{"compound": "orthorhombic perovskite LaGaO₃", "system": "Mg atom occupying a Ga lattice site", "method": "r²SCAN, against HSE06's band edges", "defect acceptor level above the valence band edge [eV]": 0.66, "depth of the deepest CTL from the closest band edge [eV]": 0.66}